rev-vdW-DF2 run on CHCHCH on Al/Cu-terminated η2-CuAl(001) (axis setting b < c < a) finished: minimum adsorbate–surface C–Al distance = 2.03 Å, minimum adsorbate–surface C–Cu distance = 2.09 Å, intra-adsorbate C–H bond length = 1.10 Å, r_max(C–C), adsorbate-internal bonds = 1.43 Å